First-principles data

We ran r2SCAN+rVV10 on ScTi2Co3 [P4/mmm, no. 123] and found that its theoretical band gap is 0.00 eV.
When the (001) surface of roterbärite (CuPdBiSe3) (13.3 Å film) is calculated with HSE06, the theoretical band gap is 1.38 eV.
When In2S3 [Pbam] is calculated with HSE06+D3(BJ), the theoretical band gap is 2.13 eV. Experiment gives In2S3 (I41/amd) a band gap of 2.1 eV.
We ran HISS on the (100) surface of CaPdNiP2 [I-4m2, no. 119] (8.0 Å film) and found that its theoretical band gap is 0.00 eV.
We ran HSE06 on the (110) surface of ZrAuZn2 [F-43m] (11.4 Å film) and found that its theoretical band gap is 0.00 eV.
We ran HSE12+SOC on the (010) surface of La3Al3Si [Imm2, no. 44] (4.4 Å film) and found that its theoretical band gap is 0.00 eV.
We ran WC on the (100) surface of Ag5F4Br [I4/m, no. 87] (3.9 Å film) and found that its theoretical band gap is 0.63 eV.
When a (10-10) film of La2PdAl6 (about 10 Å thick (on the ordered crystal's own axes), with Zn for the outermost Al) is calculated with HSE06, the theoretical band gap is 0.00 eV.
When the (11-20) surface of LaAg2Zn [R-3m] (6.9 Å film) is calculated with optPBE-vdW, the theoretical band gap is 0.00 eV.
When the (110) surface of SrAg2Al2 [P4/nmm, no. 129] (6.6 Å film) is calculated with HSE06, the theoretical band gap is 0.00 eV.
When PoGa2Se4 [I4/m] is calculated with N12-SX, the theoretical band gap is 2.21 eV.
We ran B1WC on Be3ZnTe3S [R3m] and found that its theoretical band gap is 2.57 eV.
When the (001) surface of BaPdZn2 [Cmcm, no. 63] (15.1 Å film) is calculated with LDA, the theoretical band gap is 0.00 eV.
When LaIr2Al3 [Cmcm] is calculated with HSE12, the theoretical band gap is 0.00 eV.
When the (11-20) surface of YAuSi [P63mc, no. 186] (4.3 Å film) is calculated with r2SCAN, the theoretical band gap is 0.39 eV.
We ran HSE06 on the (110) surface of SrSn2Te3 [Pmc21, no. 26] (8.0 Å film) and found that its theoretical band gap is 1.39 eV.